DFT results

- monoclinic MgZn<sub>3</sub>Cd<sub>2</sub>S<sub>2</sub>Se<sub>4</sub> (space group Cm): HSE06 mixing energy relative to MgZn<sub>5</sub>S<sub>2</sub>Se<sub>4</sub> and MgCd<sub>5</sub>S<sub>2</sub>Se<sub>4</sub> in the Cm structure 10.10 meV per atom